Simulation summary

Crystal	Symmetry	System	Method	Remark	Energy change per interstitial atom on starting instead at the ML-potential-chosen site [eV]
Al3Sc	Pm-3m	randomly placed interstitial H atoms, 12.0 per 100 lattice sites, begun on the site that a DFT search chose	DFT (PBEsol)	the interstitials may not be on their most stable site	0.02